{"formula": "Mn replacing Si at the (011) twin boundary of C54-type TiSi2", "case": "0.88 solute atoms per nm², with a the shortest axis and c the longest", "xc": "r²SCAN", "remark": "not checked against measurements", "E_seg (best site, relative to the matching site in bulk TiSi2, negative if bound) [eV]": -0.31}